The band of the C-H stretch of CH2 bonded to two C (the lower in wavenumber of 2 such; one mode per cell) at the reacting site after the step Ru(chd)(CO)3 → Ru(chd)(CO)2* + CO (chd = 1,3-cyclohexadiene) on α-cristobalite SiO₂(101) with a single-silanol density of 4.9 nm⁻² (slab model with a cell area of 1.6 nm²) was studied in rev-vdW-DF2 (remark: not checked against measurements; the product may have lower forms), where its infrared intensity per cell for polarization perpendicular to the surface equals 2.9 km/mol.